MoSi2 deposition via Mo(PF3)6(g) + 2 SiHCl3(g) + 2 H2(g) → MoSi2(s) + 6 PF3(g) + 6 HCl(g)
functional: r²SCAN+rVV10//rev-vdW-DF2
remark: this method missed its lab check, putting depositions too far uphill
Gibbs free energy change at 200 °C for gaseous reactants and products each at 1 bar: 1.87 eV
Gibbs free energy change at 300 °C for gaseous reactants and products each at 1 bar: 0.77 eV
Gibbs free energy change at 400 °C for gaseous reactants and products each at 1 bar: -0.32 eV

clean Ta(110), ordered monolayer of the thiol C7H8S (R-SH → RS* + ½ H2, R = benzyl), 3.72 molecules per nm², 2 per cell
functional: optB88-vdW on rev-vdW-DF2 geometries
remark: this kind of calculation missed its lab check; such changes were mostly too negative; noisy by about 0.05 eV; a ring has leant over, and binds through its carbons
work function shift relative to the uncoated surface: -1.80 eV

monoclinic HfO2, vacancy-scandium pair (V(O)–Sc(Hf)), charge 0, spin 1/2, on the O site with 3 Hf at a mean 2.08 Å, about C1 symmetry, nucleus: Sc with 6 O at 2.05 to 2.23 Å, part of the defect, 4.1 Å from the atom with the most spin
functional: r²SCAN on HSE06 geometries
remark: not checked against measurements
e²qQ/h of ⁴⁵Sc: -29.2 MHz

dissociation of adsorbed MoI4 into adsorbed MoI3 and I on the Cl-covered, Si-terminated Mo3Si(110) surface (7.4 Cl nm⁻²), 1.35 nm² cell
functional: rev-vdW-DF2
remark: the layer rearranges into a higher form than its reference, and a lower one may exist
d_TS(Mo-I), breaking bond: 3.45 Å
absolute value of the transition-state imaginary frequency, frozen slab: 21 cm⁻¹
net adsorbate charge at the transition state from Bader analysis: 0.30 e
ZPE correction to E_a,fwd: 0.00 eV

HfSiO4 [I41/amd, No. 141], titanium-on-hafnium substitution (Ti(Hf)), charge -2, spin 1, about Cs symmetry, nucleus: O with 1 Si at 1.60 Å, 1 Hf at 2.15 Å and 1 Ti at 2.19 Å, 2.19 Å from the atom with the most spin, mean of 2 alike
functional: r²SCAN on HSE06 geometries
remark: in a test radical the isotropic part was over 25% off the all-electron value
¹⁷O hyperfine coupling (A_xx + A_yy + A_zz)/3: 0.44 MHz
A_dip(¹⁷O) (A∥ = A_iso + 2A_dip): 0.40 MHz

the aqueous oxidation of the Ge-Si bond of Ge(OH)3-SiH3 (a cluster model of SiGe) by peracetic acid with HF, 3 further explicit waters, etchant at 1 mol/L, its parts already together, multistep oxidation
functional: LC-ωPBE-D3(BJ)/SMD//B3LYP-D4
remark: this method missed its lab check
Gibbs free energy of the reactant complex relative to the separated reactants at 25 °C: 20.8 kJ mol⁻¹
free energy of the Ge–F bond-forming transition state TS1 relative to the isolated reactants at 25 °C: 55.8 kJ mol⁻¹
Gibbs energy change from the separated reactants to the first intermediate (adduct) at 25 °C: 37.6 kJ mol⁻¹
Gibbs energy of the second transition state relative to the separated reactants (Si-F forms and Ge-F breaks, 25 °C): 65.1 kJ/mol
free energy of the second intermediate with respect to the isolated reactants, bond unbroken, 25 °C: 50.9 kJ mol⁻¹
Gibbs energy of the third intermediate relative to the separated reactants (with the bond whole, 25 °C): 48.3 kJ/mol

w-Al0.67Sc0.33N(0001) capacitor (Mo(110) electrodes, shorted, V = 0), 8 cation planes thick, ordered alloy with zigzag chains of the rarer cation, bcc Mo strained to fit the film, abrupt single-domain model, with 1/3 H added for each outermost cation at its top interface, polarized toward the top interface
functional: PBEsol with a finer k-mesh on r²SCAN+rVV10 geometries
remark: not checked against measurements; includes any change in the interface's reconstruction
H incorporation energy at the interface vs. the stoichiometric interface and H2 at 0 K (uncorrected): -0.65 eV per H added

Os [P63/mmc, No. 194], titanium diffusing by the vacancy mechanism, on Os's site, paired with a vacancy of Os
functional: PBEsol on r²SCAN geometries
remark: the same calculation in r2SCAN missed its lab check on differences between solutes
activation energy for diffusion including vacancy formation, thermal equilibrium vacancies: 6.63 eV
activation energy for diffusion with a frozen-in vacancy concentration: 3.15 eV

amorphous In-Ga oxide (In:Ga = 3:1), O atom (bonded to 4 In; 3.61 Å from the defect) at interstitial H (charge +1; as a hydroxyl; nearest metals Ga at 2.5 Å, In at 2.5 Å, In at 2.6 Å, In at 2.6 Å and In at 3.1 Å)
functional: r²SCAN
remark: such values missed their lab check; a learned potential made the glass
C_Q (e²qQ/h) of ¹⁷O: 2.76 MHz
η (EFG): 0.71

niobium adatom on aluminum (111), unreacted with the surface
functional: RPBE
remark: the same calculation in r2SCAN+rVV10 missed its lab check
single-atom adsorption strength relative to the gas-phase atom (higher = more strongly bound): 3.60 eV

Mo-substitutional Ga in freestanding ML 2H-MoSe2
functional: r²SCAN+rVV10
remark: not checked against measurements
formation energy when neutral (from solid Ga and bcc Mo): 3.90 eV

amorphous In-Zn-O with In:Zn = 1:5, O atom (bonded to 1 In and 3 Zn; 2.52 Å from the defect) at interstitial H (charge -1; as a hydroxyl; nearest metals Zn at 2.4 Å, Zn at 2.4 Å, In at 2.6 Å, Zn at 2.7 Å and In at 2.9 Å)
functional: LAK on r²SCAN geometries
remark: such values missed their lab check; a learned potential made the glass; it may ionize in a larger cell; metals trap two of the electrons, and in HSE06 such forms are almost never as stable as charge +1
C_Q (e²qQ/h) of ¹⁷O: 3.86 MHz